Computed values

Formula & Space group & System & Functional & Remark & Net moment [μB/atom] \\
\hline
CoRh4(10-11) & R-3m & 6.9 Å slab & BEEF-vdW & - & 0.47 \\
VSiO3 & C2/c & (001) surface, 9.9 Å film & r2SCAN & not the ground state & 0.50 \\